ScCu2NiB (No. 123) | HSEsol | calculated band gap: 0.00 eV